With r²SCAN+rVV10 on rescaled r²SCAN geometries, we obtain for diffusion of interstitial O in cubic trinickel aluminide (Ni<sub>3</sub>Al) in Pm-3m (remark: not checked against measurements; run without spin, though r2SCAN would give the crystal moments) an activation barrier for 3D migration neglecting zero-point vibrational energy of 0.89 eV and a 3D diffusion barrier with r2SCAN zero-point correction of 0.89 eV.

Calculations on Ag diffusion by exchange with a vacancy in cubic tantalum carbide (TaC) in Fm-3m (occupying the Ta lattice site, associated with a missing Ta atom) with r²SCAN (remark: this method missed its lab check) yield an activation energy of diffusion at a fixed vacancy concentration of 4.71 eV.

Calculations on a N–C defect pair (N<sub>i</sub>–C<sub>Si</sub>) in diamond cubic silicon in Fd-3m (ground-state configuration in each charge state) with HSE (remark: a charge isn't stable at this strain) yield a formation energy relative to the unstrained crystal at -2% biaxial strain in the (001) plane, most stable orientation, defect charge -1, Fermi energy at the valence band edge of -380 meV and a formation energy relative to the unstrained crystal at +2% biaxial strain in the (001) plane, most stable orientation, defect charge -1, Fermi energy at the valence band edge of 28 meV.

Calculations on SiMe3(OMe) adsorbed on α-quartz SiO2(0001) with 9.7 geminal silanols per nm² (molecularly adsorbed at 0.70 per nm²) with r²SCAN+rVV10 yield a net Bader charge of the adsorbate of 0.05 e and a VL shift upon adsorption of -0.58 eV.

With ωB97X-D3(BJ), we obtain for gaseous SrCl2⁻ (doublet, anion of: strontium dichloride) a Hirshfeld charge of the strontium atom of 0.08 e, a Hirshfeld net atomic charge on each chlorine of -0.54 e, a Hirshfeld spin population on the Sr atom of 0.97 and a Hirshfeld spin population per Cl atom of 0.02.

Calculations on (CH3)3SiCl adsorbed on the clean TiN(100) surface (coverage 0.86 per nm², reacted: split into SiC3H9 (on N and Ti) and Cl (on Ti), 1 Si-Cl bond opened) with r²SCAN+rVV10 (remark: this method missed its lab check; other products may be lower) yield an energy change on reactive adsorption of the gas-phase molecule (negative if exothermic) of -1.43 eV.

With transition-state theory on HSE06-D3(BJ) on r²SCAN+rVV10 geometries, we obtain for a single CH<sub>4</sub> molecule on suspended graphene with a one-ring hexavacancy whose 6 edge carbons are substituted by oxygen (remark: not checked against measurements; rough, by a factor of ten or more; no tunnelling) a log10 of the permeation rate per pore in s⁻¹ from the gas at 1 bar and 25 °C of -8.3 and a log10 of the permeation rate per pore in s⁻¹ from the gas at 1 bar and 400 °C of -0.1.

Calculations on an In atom (bonded to 5 O at 2.06 to 2.27 Å) in amorphous mixed oxide of indium, gallium and zinc in the atomic proportions 1:1:2 (pristine, quenched model 2) with HSE06 on r²SCAN geometries (remark: such values missed their lab check, which had only other elements; a learned potential made the glass) yield a ¹¹⁵In quadrupolar coupling constant C_Q of -160 MHz.

Calculations on the ligand-exchange pathway from Pt(CH3)2(CO)2 + AlCl3 to Pt(CH3)Cl(CO)2 + Al(CH3)Cl2 in the gas phase with PBE0-D3(BJ)//ωB97X-D3(BJ) (remark: not checked against measurements) yield a ΔH of reaction at 298 K of 35.4 kJ mol⁻¹.

Calculations on F on O's site next to Ti on Hf's site in monoclinic HfO2 in P21/c (in its lowest form at each charge) with HSE (remark: the supercell may bias an open shell's anisotropy; not checked against measurements) yield a P<sub>min</sub> (q = 0), lowest principal value of the elastic dipole tensor P<sub>ij</sub> (P > 0 for expansion) of -5.9 eV, a P<sub>2</sub> (q = 0), elastic dipole tensor eigenvalue with P<sub>1</sub> ≤ P<sub>2</sub> ≤ P<sub>3</sub> (positive for expansion) of -2.7 eV and a largest principal value of the elastic dipole tensor in charge state 0 (positive for lattice expansion) of 0.0 eV.

Calculations on the reaction Ru(PhEt)(chd)* → Ru(cyclo[CH2CHCHCHCHCH])(PhEt)* + H* on Ru(0001) precovered with 7.5 O per nm² (1.59 nm² cell, PhEt: ethylbenzene, chd: 1,3-cyclohexadiene) with rev-vdW-DF2 yield a length of the breaking C-H bond in the transition state of 1.51 angstrom, an absolute value of the transition-state imaginary frequency, frozen slab of 692 cm⁻¹, a Q<sub>ads</sub>^TS (Bader, net) of 0.64 e and a ZPE difference between transition state and initial state of -0.06 eV.

With r²SCAN, we obtain for an O vacancy with added NH near the a-Al<sub>2</sub>O<sub>3</sub>/a-InGaZn<sub>4</sub>O<sub>7</sub> interface (a-Al<sub>2</sub>O<sub>3</sub> side of interface 1, d = 0.2 Å) (remark: one site in one model; a nearby site is lower; a lower state of another sort isn't counted; a lower structure may be missing; the passivant doesn't stay bonded at the defect; not checked against measurements) an E<sub>b</sub> vs. free NH radical (E<sub>F</sub> = E<sub>VBM</sub> of a-InGaZn<sub>4</sub>O<sub>7</sub>, positive if bound) of 2.20 eV.

Calculations on a lone Sc atom on a free-standing graphene membrane with a 21.8° tilt grain boundary consisting of pentagons and heptagons (at its adsorption site) with r²SCAN+rVV10 yield a net Bader charge of Sc of 1.34 e and a shortest Sc–C interatomic distance of 2.30 angstrom.

With one-shot HSE06 on r²SCAN+rVV10 orbitals and geometries, we obtain for a freestanding rutile-type SnO<sub>2</sub> (P42/mnm) nanosheet with (001) faces and a thickness of 16 cation layers (bare surfaces) (remark: not checked against measurements) a surface formation energy (mean of both faces) of 2.05 J m⁻² and an energy relative to bulk rutile (P42/mnm) of 360.8 meV per cation.

Calculations on a single manganese atom on the (111) face of nickel with transition-state theory on RPBE (remark: the same calculation in r2SCAN+rVV10 missed its lab check on barriers; only a scale, as the barrier is under 3 kT) yield a single-path hopping rate in the most favorable direction at 25 °C of 1.8e+11 s⁻¹, a single-path hopping rate in the most favorable direction at 100 °C of 2.8e+11 s⁻¹, a single-path hopping rate in the most favorable direction at 250 °C of 4.7e+11 s⁻¹ and a single-path hopping rate in the most favorable direction at 400 °C of 6.4e+11 s⁻¹.

With B2GP-PLYP-D3(BJ)//ωB97X-D3(BJ), we obtain for gaseous tBuF (name: tert-butyl fluoride) an IP_vert of 11.54 eV and an adiabatic ionization energy of 10.41 eV.

With r²SCAN ΔSCF, we obtain for a Zn atom (neighbours O at 1.93, 2.04 and 2.08 Å; H at 1.58 Å; nearest metal Ga at 2.92 Å; 1.58 Å from the defect) at an O vacancy holding one H (charge -1; as H on metal; the missing O was bonded to 2 Ga and 1 Zn; nearest metals Zn at 1.9 Å, Ga at 2.0 Å, Ga at 2.7 Å, Ga at 3.2 Å and In at 3.4 Å) in amorphous mixed oxide of indium, gallium and zinc in the atomic proportions 1:3:2 (remark: not checked against measurements; a learned potential made the glass; metals trap two of the electrons, and in HSE06 such forms are almost never as stable as charge +1; without the cell's charged background, about 0.2 eV higher per unit of positive charge) a ΔBE(Zn 2p) relative to the Zn mean in the defect-free film of 0.07 eV.

With r²SCAN, we obtain for a Ga atom (bonded to 5 O; 3.45 Å from the defect) at an O vacancy (charge 0; the missing O was bonded to 1 In and 2 Ga; nearest metals Ga at 1.4 Å, In at 1.7 Å, Ga at 2.9 Å, Zn at 3.3 Å and Ga at 3.4 Å) in amorphous mixed oxide of indium, gallium and zinc in the atomic proportions 1:2:1 (remark: such values missed their lab check; a learned potential made the glass) a ⁷¹Ga C_Q of 9.0 MHz and a quadrupolar asymmetry parameter η<sub>Q</sub> of 0.77.

With HSE, we obtain for a Si dangling bond (backed by three O) with added S near the interface of SiO2 on Si(001) (a-SiO<sub>2</sub> side of interface 1, d = 3.1 Å) (remark: one site in one model; a lower structure may be missing; this method missed its lab check) a trap energy E<sub>T</sub> − E<sub>V</sub> for the 0/-1 transition, referenced to the Si valence band of 0.10 eV.

With optB88-vdW//rev-vdW-DF2, we obtain for atomic O adsorbed on Al-terminated RuAl(100) precovered with 20.5 O per nm² (slab area 1.07 × 10⁻¹⁴ cm² per cell) (remark: the same calculation in rev-vdW-DF2 missed its lab check on clean surfaces; the surface itself rearranges; an adsorbed state may be short-lived; the layer has a lower arrangement that the search missed; may include a further rebuilding of the surface) a formation energy referenced to gas-phase H<sub>2</sub>O and H<sub>2</sub> of -1.53 eV and a ΔE<sub>ads</sub> relative to the clean surface (positive = weaker adsorption) of -0.23 eV.

With GGA-PBEsol, we obtain for diffusion of interstitial Li in β-gallium oxide (path: the lowest for long-range travel along one line, charge +1) (remark: not checked against measurements) a lowest principal value of the migration dipole tensor, P<sub>saddle</sub> − ⟨P<sub>ground</sub>⟩ with the ground state averaged over its orientations (positive when it dilates the lattice) of -1.4 eV, a ΔP<sub>2</sub> (ΔP<sub>1</sub> ≤ ΔP<sub>2</sub> ≤ ΔP<sub>3</sub>), principal values of the saddle-point elastic dipole minus the orientation-averaged ground-state dipole, positive = expansive of -0.5 eV and a largest eigenvalue of ΔP<sub>ij</sub> = P<sub>ij</sub>(saddle) − ⟨P<sub>ij</sub>(ground state)⟩ averaged over orientations (positive for lattice expansion) of 3.9 eV.

Calculations on O vacancy in the vicinity of the a-In<sub>2</sub>O<sub>3</sub>/a-HfO<sub>2</sub> interface (5.4 Å into the amorphous HfO2 from interface 1, total charge +1, reaction: H in the O vacancy → the vacancy + H on a nearby anion) with HISS (remark: one path at one site in one model; an end point may not be fully relaxed; the products have a lower arrangement; not checked against measurements) yield a reverse barrier of 0.50 eV and a reaction energy, ΔE of 2.03 eV.

With r²SCAN+rVV10, we obtain for a free-standing (101) film of 6 cation layers cut from tetragonal (P42/nmc) HfO2 (indexed on a 3.6 × 3.6 × 5.2 Å cell, bare, doped with 1 Zr for Hf per 45 Å² cell, dopants in the second cation layer) (remark: this method missed its lab check; the doped film is only metastable; the doped film is only metastable with the dopants in the middle) a segregation energy from the film's middle (negative if favorable) of 0.008 eV per Zr.

Calculations on the reaction HfCp(NMe2)3 → Hf(C5H5)(NMe2)2* + NMe2* (HfCp(NMe2)3 = (cyclopentadienyl)tris(dimethylamido)hafnium) at a full inhibitor layer of acetylacetone (enol) (bound by Hacac → C5H7O2* + ½ H2; 2.7 per nm²) on bare Cu(111) slab (surface cell area 1.48 nm², p = 10 Pa) with transition-state theory on optB88-vdW//r²SCAN+rVV10 (remark: not checked against measurements; a structure isn't fully relaxed; from a constrained structure, not a true saddle; the final products' energy is unknown; the inhibitors move aside, over an unknown barrier; with estimated vibrations) yield a log10 of the net rate per site in s⁻¹ at 150 °C, ignoring competing reactions of -22.8, a log10 of the net rate per site in s⁻¹ at 250 °C, ignoring competing reactions of -19.5 and a log10 of the net rate per site in s⁻¹ at 350 °C, ignoring competing reactions of -17.2.

Calculations on polar orthorhombic (Pca21) ZrO2 with Y on 12.5% of the cation sites and Ta on 12.5% of the cation sites (stress-free, one quasi-random Zr24Y4Ta4O64 cell) with r²SCAN+rVV10 (remark: not checked against measurements) yield a theoretical VBM–CBM gap (counting any defect levels) of 4.08 eV.

With rev-vdW-DF2, we obtain for the reaction HCl* + O* → OH* + Cl* on Co/Si-terminated CoSi(100) (remark: this method missed its lab check; no saddle, as the path falls straight to the products) a barrier along the proposed path, relative to the separately adsorbed reactants of 0.10 eV.

With r²SCAN, we obtain for Si at the Σ3 (112)[1-10] symmetric tilt grain boundary in bcc Mo (most stable site, one solute atom per 0.73 nm²) a shortest Si-Mo distance from the solute of 2.65 angstrom, an atoms-in-molecules (AIM) charge of the Si solute atom of -0.58 e and a Voronoi volume of the Si solute of 15.6 Å3.

With ωB97M-V//ωB97X-D3(BJ), we obtain for the gas-phase dissociation MoCl3(OiPr) → MoCl2(OiPr) + Cl (remark: not checked against measurements) a BDE at 0 K of 3.34 eV.

Calculations on the gas-phase dissociative ionization e⁻ + Zn(OEt) → Zn⁺ + OEt + 2 e⁻ with ωB97M-V//ωB97X-D3(BJ) (remark: not checked against measurements; a structure keeps a stray imaginary mode) yield a thermodynamic threshold (T = 0 K) of 10.49 eV.

Calculations on the ligand transfer Cl* + Al(CH3)3 → CH3* + AlCl(CH3)2, which hands CH3 to a top Mg atom (originally bonded to 5 Cl) on MgCl2(10-14) (1.56 nm² cell) with r²SCAN+rVV10 yield a ΔZPE of adsorption before reaction of 0.08 eV and a ZPVE correction to ΔE<sub>rxn</sub> (separated products relative to separated reactants) of 0.00 eV.

Calculations on Mg on In's site in bixbyite In2O3 in Ia-3 (charge 0, spin 1/2, on the In site with 6 O at a mean 2.19 Å, about C2 symmetry, nucleus: In with 6 O at 2.17 to 2.23 Å, 4.74 Å from the atom with the most spin, mean of 2 alike) with PBEsol on HSE06 geometries (remark: a lower, rearranged state exists) yield an e²Qq/h of ¹¹⁵In of 150 MHz and an atomic spin population (Voronoi partitioning) of 0.000 electrons.

With r²SCAN, we obtain for an O atom (bonded to 1 In and 2 Ga; 2.95 Å from the defect) at an O vacancy holding one H (charge +1; as H on metal; the missing O was bonded to 2 Ga and 2 Zn; nearest metals Zn at 1.6 Å, Zn at 2.2 Å, Ga at 2.3 Å, Ga at 2.6 Å and Ga at 3.5 Å) in a-InGaZnO<sub>4</sub> (cooling rate 3 K/ps) (remark: not checked against measurements; a learned potential made the glass; without the cell's charged background, about 0.2 eV higher per unit of positive charge; with the core hole its sign may differ) an O 1s binding energy shift in the initial-state approximation, relative to the O mean in the pristine film of -0.22 eV and an O 1s binding energy shift without final-state effects, relative to the same atom in the absence of the defect of 0.03 eV.